Simulation summary

1. the aqueous oxidation of the In-As bond of In(OH)2(H2O)-AsH2 (a cluster model of InAs) by H2O2, no further explicit waters, etchant at 1 mol/L, multistep oxidation: PBE0-D3(BJ)/SMD//B3LYP-D4 (remark: this method missed its lab check; B3LYP-D4 and ωB97M-V disagree, so the saddle may be misplaced; the metal has fewer neighbors than in many solids, so may react far more easily than its film; the metal may hold too few waters; ωB97M-V's barriers on metals are below measured ones) Δ‡G at 25 °C (greatest increase from the reactants or any preceding local minimum) 100.5 kJ mol⁻¹, base-10 logarithm of the per-bond Eyring rate in s⁻¹ at 25 °C and an etchant concentration of 1 mol L⁻¹ -4.8